Simulation summary

Calculations on gaseous PO2Br⁺ (doublet, cation of: bromodioxophosphorus) with ωB97X-D3(BJ) yield a max. Hirshfeld spin on any one O atom of 0.68 and a Hirshfeld spin population on the Br atom of 0.28.